| compound | space group | case | functional | remark | formation energy [eV] |
|---|---|---|---|---|---|
| WTi3O8 | Cmmm | neutral O vacancy (site 3 of 3), 24-atom cell, from the pure elements | LDA | doubtful: it includes the strain energy of another functional's geometry | 6.30 |
| Ga2AlAs3 | P21 | neutral Ga-site vacancy (site 1 of 2), 24-atom cell, from the pure elements | PBEsol | doubtful | 3.24 |
| GeBiSbTe4 | - | neutral Ge-site vacancy in a sheet, 28-atom cell, from the pure elements | LDA | - | 1.45 |
| CaB6 | Pm-3m | neutral Ca vacancy, 56-atom cell, B-rich | PBE | doubtful: it includes the strain energy of another functional's geometry | 2.03 |
| tetrataenite (NiFe) | - | neutral Fe-site vacancy, 32-atom cell, Fe-rich | PBEsol | - | 2.04 |
| BaPd2SbBi | Pmm2 | neutral Ba-site vacancy (next to 6 Bi, 9 Pd and 3 Sb), 30-atom cell, from the pure elements | PBE | - | 3.34 |
| TiSiC2 | R3m | neutral C-site vacancy (next to 3 Si and 1 Ti), under -1% of biaxial strain in the (0001) plane (on the ordered crystal's own axes), 64-atom cell, from the pure elements | LAK | doubtful: it includes the strain energy of another functional's geometry | 2.86 |
| KLiTe | P4/nmm | neutral Te vacancy, under +1.5% of biaxial strain in the (001) plane, 24-atom cell, from the pure elements | PBEsol | - | 3.92 |
| ordered Si0.5Ge0.5 | C2/c | neutral Si-site vacancy, 32-atom cell, Ge-rich | PBEsol | - | 1.39 |
| BiSb3Te6 | - | neutral Te antisite on the Sb site (site 1 of 3) in a sheet, 20-atom cell, from the pure elements | AM05 | doubtful: it includes the strain energy of another functional's geometry | 1.04 |
| MoReS4 | - | neutral Re vacancy in a sheet, 36-atom cell, from the pure elements | LDA | - | 1.45 |
| Be10HfZr | P6/mmm | neutral Hf-on-Be antisite (site 2 of 3), 36-atom cell, from the pure elements | r2SCAN+SOC | doubtful: it includes the strain energy of another functional's geometry | 4.26 |
| In3N2As | P63mc | neutral As antisite on the In site (next to 4 N), 36-atom cell, from the pure elements | LDA | doubtful: it includes the strain energy of another functional's geometry | 2.15 |
| Cd6TeS3Se2 | Cm | neutral Cd-site vacancy (site 6 of 6), 36-atom cell, from the pure elements | PET-OMat-S+D3(BJ) (machine-learned potential) | - | 3.05 |
| LaYPd5Zn5 | P3m1 | neutral Zn antisite on the Pd site (next to 3 La, 3 Pd and 6 Zn), 36-atom cell, from the pure elements | r2SCAN+SOC | doubtful: it includes the strain energy of another functional's geometry | 0.78 |
| YPtGa3 | I-4m2 | neutral O in an interstitial position, 25-atom cell, from the pure elements | PBEsol | - | -2.38 |
| ordered Ge0.3Si0.7 | R3m | neutral Cu in an interstitial position, 30-atom cell, Si-rich | SevenNet-0 (machine-learned potential) | - | 0.66 |
| hcp iridium | - | neutral B in an interstitial position, 36-atom cell, from the pure elements | PBEsol | - | 1.57 |
| ZrSnS4 | P-3m1 | neutral interstitial Zr, 24-atom cell, from the pure elements | PBEsol | doubtful: it includes the strain energy of another functional's geometry | -2.37 |
| GaSc5N6 | P-6m2 | neutral N-site vacancy (site 4 of 4), 36-atom cell, from the pure elements | PBEsol | - | 2.46 |
| In5AlSb6 | Pmm2 | neutral Sb-site vacancy (site 2 of 4), 24-atom cell, from the pure elements | revPBE | doubtful: it includes the strain energy of another functional's geometry | 2.21 |
| MgZn2O3 | Cm | neutral Zn antisite on the Mg site (site 2 of 2), 36-atom cell, from the pure elements | PBE | - | 2.41 |
| Al3BN4 | P-42m | neutral Al interstitial, under +2.4% of biaxial strain in the (001) plane, 32-atom cell, from the pure elements | r2SCAN | doubtful: it includes the strain energy of another functional's geometry | 4.88 |
| B1 lanthanum monoselenide | - | neutral interstitial La, 32-atom cell, Se-rich | PET-OMat-S (machine-learned potential) | - | 8.99 |